Computed values

When the reactant complex of the gas-phase protolysis Al(CH3)2(OH) + H2O → Al(CH3)(OH)2 + CH4 (singlet) is calculated with ωB97M-V//ωB97X-D3(BJ) (remark: not checked against measurements), the enthalpy at 298 K relative to the separated reactants is -72.4 kJ/mol.